DFT results

Calculations on Na migration by the vacancy mechanism in TiAl3 [I4/mmm] (on Al's site, paired with a vacancy of Al, rich limits set by the pure elements or spontaneous vacancies, ignoring other compounds) with r²SCAN (remark: this method missed its lab check; an upper bound; diffusion in real samples may be far faster) yield an activation energy of diffusion with equilibrium vacancies, Ti-rich of 3.08 eV and an activation energy of diffusion with equilibrium vacancies, Al-rich of 3.66 eV. With optB88-vdW//rev-vdW-DF2, we obtain for the reaction SiI3* → SiI2* + I* on Si-terminated tetragonal WSi2(112) (remark: not checked against measurements; a pose with a barely broken bond is lower) a ΔE$_{rxn}$ (species adsorbed separately) of -0.48 eV. With r2SCAN with HSE06 band edges, we obtain for a Sn$_{\mathrm{Al}}$ center in Al$_7$BN$_8$ [Cm] (ordered compound, not a random alloy, Wyckoff site 4b, 4 × N at d$_{avg}$ = 1.90 Å) (remark: a charge may not be stable; such peaks were too low in GaN; this method missed its lab check on levels) a photoluminescence peak energy for radiative recombination of a valence-band hole with the defect in charge state 0 of 2.59 eV. Calculations on the etch step (*O)2SiF(OH) + HF(g) + NH3(g) → (*O)SiF2(OH) + *OH + NH3(g) (HF breaking the Si-O back bond, with NH3 as the proton's relay) on silanol-terminated alpha-quartz SiO$_2$ (0001) surface, 9.7 OH nm⁻², all geminal (surface unit cell of 1.44 nm²) with r2SCAN+rVV10 yield a Si-F distance of the newly formed bond in the product of 1.59 Å and an O-H distance of the newly formed bond in the product of 0.97 Å. Calculations on bulk diffusion of Al in Cu with PBEsol (remark: the same calculation in r2SCAN missed its lab check) yield a sum of migration energy and any defect formation energy of 1.98 eV. Calculations on the transition state of the gas-phase protolysis CoCp2 + HCOOH → Co(HCOO)Cp + CpH (quartet path) with ωB97X-D3(BJ) yield a r(H–C) for the bond being formed of 1.33 Å and a Mayer bond order (MBO) of the H–C bond being formed of 0.50. Calculations on Hf$_3$Al$_3$C$_5$ [P6$_3$/mmc] (structure optimized with r2SCAN) with HSE06 yield a ρλ along the a axis at constant λ of 22.3 ×10⁻¹⁶ Ω m², a c-axis ρ₀λ figure of merit in the constant-mean-free-path approximation of 1710 ×10⁻¹⁶ Ω m² and a resistivity times electron mean free path (same λ for all states, from the directional mean of the conductivity) of 33.2 ×10⁻¹⁶ Ω m². With r2SCAN-D4//ωB97X-D3(BJ), we obtain for the gas-phase dissociative ionization e⁻ + SnMe2I2 → SnMeI2 + CH3⁺ + 2 e⁻ (remark: not checked against measurements) a thermodynamic threshold energy at 0 K of 12.62 eV. With LDA, we obtain for wurtzite-type AlN with calcium substituted on 16.7% and hafnium on 16.7% of the cation sites ((0001) film, +2% biaxial strain, one Al$_{32}$Ca$_8$Hf$_8$N$_{48}$ SQS) (remark: the same calculation in r2SCAN+rVV10 missed its lab check) a high-frequency relative permittivity ε$_∞$ perpendicular to c of 5.40 and an ε$_∞$ parallel to c of 5.65. With harmonic transition-state theory on rev-vdW-DF2, we obtain for the surface reaction RhCl(CO)$_2$(ads) + AlI$_3$(ads) → AlClI$_3$(ads) + Rh(CO)$_2$(ads) on Al/Rh-terminated RhAl(110) (remark: this method missed its lab check on barriers; close to its periodic image, so may depend on the cell's size; no saddle, as the path falls straight to the products) a log₁₀(k$_1$/s⁻¹), forward step, per site with θ = 1 for each adsorbed reactant, T = 200 °C of -10.8, a log₁₀(k$_1$/s⁻¹), forward step, per site with θ = 1 for each adsorbed reactant, T = 300 °C of -6.6, a log₁₀(k$_1$/s⁻¹), forward step, per site with θ = 1 for each adsorbed reactant, T = 400 °C of -3.8 and a log10 of the reverse reaction rate per site in s⁻¹ at unit coverages and 300 °C of -9.7. Calculations on the reaction MoCl5 → MoCl4* + Cl* on clean TiN(100) (1.16 nm² periodic slab, gas held at 10 Pa) with transition-state theory on optB88-vdW//r2SCAN+rVV10 (remark: r2SCAN+rVV10 missed its lab check on sticking probabilities) yield an activation energy for reaction out of the adsorbed state from the Arrhenius equation at 250 °C of 0.83 eV, a log k (base 10, k in s⁻¹) for the surface reaction from the adsorbed state at 250 °C of 4.8, a log10(k_−1/s⁻¹) for the reverse step at 250 °C of 1.9 and a lg(r$_f$ / s⁻¹) per site, reverse reaction excluded, T = 250 °C of 4.1. With RPBE, we obtain for NiAl [Pm-3m] (in uniaxial strain normal to (111), lateral lattice held) (remark: not checked against measurements; in r2SCAN an instability sets in before the peak) a theoretical strength in uniaxial strain, taken at the first true-stress peak of 23.6 GPa and a nominal tensile strain at the stress maximum of 27 %. With r²SCAN, we obtain for W on Hf's site next to a vacancy of Zr in HfZrO4 [Pc] (polar orthorhombic phase, Hf and Zr in alternate (001) planes, charge -2) (remark: such values missed their lab check, which had only other elements) an initial-state Zr 3d core-level shift ΔE$_B$ with respect to the perfect crystal for the atom at 3.1 Å from the defect centre of -0.09 eV. With PBEsol (partly with r2SCAN force constants) + T-matrix and Boltzmann transport, we obtain for a Nb$_{\mathrm{Si}}$ center in diamond cubic Si [Fd$\bar{3}$m] (1E20 defects/cm3 of charge +1, Nb relaxes away from the ideal site, phonon scattering by carriers not included) (remark: the same calculation in r2SCAN missed its lab check on dopants that give free carriers; from a small supercell, whose images affect the defect strongly) a κ$_L$ at 200 K of 79.5 W m-1 K-1, a κ$_L$ at 400 K of 43.5 W m-1 K-1 and a κ$_L$ at 600 K of 31.1 W m-1 K-1. With r2SCAN+rVV10, we obtain for the reaction B-O + H2 → B-H + H-O of one molecule with one B-O bond in borophosphosilicate glass with three B and two P to 14 Si (modelled as Si28B6P4O75) (at one 1.36 Å bond picked for a low product, with the attacked B bonded to 3 O, and the leaving O to 1 B and 1 Si at an angle of 149° to the bond, in the product) (remark: the glass is a bond-switching model; other bonds change too) a B–O distance (attacked atom to leaving atom) of 3.40 Å, a distance of the molecule's attacking hydrogen atom from the attacked boron atom of 1.19 Å, a distance d(H–H) between the molecule's attacking atom and the atom being transferred of 4.07 Å and an O(leaving)–H(transferred) distance of 0.98 Å. With ωB97M-V/C-PCM//B3LYP-D4, we obtain for the aqueous oxidation of the Ga-As bond of Ga(OH)2(H2O)-AsH2 (a cluster model of GaAs) by H2O2 (no further explicit waters, etchant at 1 mol/L, multistep oxidation) (remark: this method missed its lab check; the change with temperature is unreliable; B3LYP-D4 and ωB97M-V disagree, so the saddle may be misplaced; probably too high, as this functional overestimates saddles with a long O-O bond; the metal has fewer neighbors than in many solids, so may react far more easily than its film; the metal may hold too few waters; ωB97M-V's barriers on metals are below measured ones) a log10(k$_{Eyring}$/s⁻¹) per bond at 80 °C with 1 mol/L etchant of -6.8.